PBEsol predicts that interstitial N in α-Al2O3 (R-3c) (charge +3) has a N–O distance to the 3 nearest O neighbors of 1.44 Å, a spring constant along the N–O axis for each of the 3 nearest O atoms of 9.3 eV/Å², a minimum nitrogen–aluminum separation r$_{min}$ of 2.12 Å, a bond-stretching force constant k between N and its nearest Al neighbor of 4.9 eV/Å², a distance between N and its 2nd closest neighboring Al atom of 2.29 Å and a radial N–Al force constant k$_{r}$ (2nd closest neighbouring Al atom) of 6.3 eV/Å².